Simulation summary

2D heterostructure GeH/In2Se3-tet; r²SCAN+rVV10; interlayer adhesion energy 7.98 meV/Å^2; d_interlayer 2.717 angstrom; interface dipole energy 0.01 eV
KI(100)/Ge₄As₂Te₇(0001) heterojunction; r²SCAN+rVV10 with HSE06 band edges; E_v(film) - E_v(substrate) -1.64 eV; E_c(film) - E_c(substrate) 2.91 eV
HfGe₂ on 3C-SiC(001); r²SCAN with HSE06 band edges (remark: this method failed its lab check); electron barrier height 0.44 eV; hole barrier height 1.78 eV
ScCu₂Ga on In₂AsP(001); r²SCAN with HSE06 band edges (remark: this method failed its lab check); electron barrier height -0.25 eV; hole barrier height 1.00 eV
NiGa on AlSb(001); r²SCAN with HSE06 band edges (remark: this method failed a lab check: a barrier's change between two contacts on one III–V crystal; this method failed a lab check: a barrier's change between two nitrides or other such compounds on Si or Ge); electron barrier height 1.03 eV; hole barrier height 0.54 eV
triclinic HfZrO₄(001) [baddeleyite (001)]/cubic ZnS(100) interface; r²SCAN+rVV10; W_sep 1.51 J m-2; minimum interfacial distance 1.99 angstrom; interface dipole potential -0.27 eV
Tl(0001) on a Sr-terminated SrSnO₃(010) substrate; r²SCAN+rVV10 with HSE06 band edges; electron barrier height 0.49 eV
MgO(100) covered by Nb(100); r²SCAN+rVV10 with HSE06 band edges (remark: this method failed a lab check: a barrier's change between two metals on one substrate); electron barrier height 2.05 eV; hole barrier height 4.64 eV
In₀.₁₈₇₅Al₀.₆₂₅Ga₀.₁₈₇₅N/Ga₀.₄₃₇₅Al₀.₅₆₂₅N heterostructure, coherently strained to (0001)-oriented GaN; HSE06 + SOC; E_c(second layer) - E_c(first layer) 0.496 eV; calculated E_g(first layer) 3.664 eV; calculated E_g(second layer) 4.217 eV
AgInS₂(101)/NaO(101̄0) heterojunction; r²SCAN+rVV10 with HSE06 band edges; E_v(film) - E_v(substrate) 0.73 eV; E_c(film) - E_c(substrate) -1.80 eV
GeS(001)/Gd₃Ga₅O₁₂(110) interface; r²SCAN+rVV10; W_sep 1.48 J m-2; minimum interfacial distance 1.78 angstrom; interface dipole potential 1.79 eV
MoP(0001)/Ge₂Sb₂Te₅(0001) interface; r²SCAN+rVV10; minimum interfacial distance 2.63 angstrom; interface dipole potential -0.17 eV
NdZn(100)/BaTiF₆(101̄0) interface; r²SCAN+rVV10 (remark: this method failed a lab check: work of separation); W_sep 1.05 J m-2
CaAg(010)/SiC(110) [F4̄3m] interface; r²SCAN+rVV10; minimum interfacial distance 2.32 angstrom; interface dipole potential -2.55 eV
hexagonal CuI(112̄0)/AgYTe₂(001) heterojunction; r²SCAN+rVV10 with HSE06 band edges; E_v(film) - E_v(substrate) -0.36 eV; E_c(film) - E_c(substrate) 0.80 eV
P42/mnm Bi2MgO6(100) on Fd-3m C(100); r²SCAN+rVV10 with HSE06 band edges; E_v(film) - E_v(substrate) -0.15 eV; E_c(film) - E_c(substrate) -4.39 eV
Ni₃Sn₄ on InGaAs₂(110); r²SCAN with HSE06 band edges (remark: this method failed its lab check); electron barrier height 0.05 eV; hole barrier height 0.47 eV
triclinic HfZrO₄(001) [baddeleyite (001)]/trigonal La₂O₃(011̄1) interface; r²SCAN+rVV10; W_sep 2.18 J m-2; minimum interfacial distance 2.02 angstrom; interface dipole potential 1.97 eV
I4/mmm Ba4Sb2O(001) on P63/mmc WS2(0001); r²SCAN+rVV10 with HSE06 band edges; E_v(film) - E_v(substrate) 0.86 eV; E_c(film) - E_c(substrate) 0.31 eV
NiGe(001) contact to Ge(001) with phosphorus substituted for germanium at the interface, incorporated dose: 1.03x10^14 at/cm2; DFT-r2SCAN (remark: the Fermi level reaches a band edge; an idealized interface; this method failed its lab check); change in electron barrier height upon doping -0.01 eV
ZrRh₃ on InP(001); DFT-r2SCAN; specific interfacial energy -0.33 J m-2
monoclinic MoTe₂(001)/B₆As(011̄2) interface; r²SCAN+rVV10; minimum interfacial distance 2.29 angstrom; interface dipole potential 0.50 eV
RbTmO₂(101̄4)/Gd₂O₃(110) interface; r²SCAN+rVV10; W_sep 1.37 J m-2; minimum interfacial distance 2.19 angstrom; interface dipole potential -0.73 eV
MgO(100)/WSi₂(001) interface; r²SCAN+rVV10 (remark: this method missed its lab check); out-of-plane high-frequency dielectric constant of the film 3.02